Calculations on the SiH2CH3* fragmentation step giving CH3* + SiH2* on an Cu(111) slab with harmonic transition-state theory on optB88-vdW//rev-vdW-DF2 (remark: the same calculation in rev-vdW-DF2 missed its lab check on barriers) yield a base-10 logarithm of the forward reaction rate constant in s⁻¹ at 200 °C of -1.7, a base-10 logarithm of the forward reaction rate constant in s⁻¹ at 300 °C of 0.7, a base-10 logarithm of the forward reaction rate constant in s⁻¹ at 400 °C of 2.5 and a common logarithm of the rate constant of the back reaction in s⁻¹ per site, at 300 °C and unit coverages of 9.2.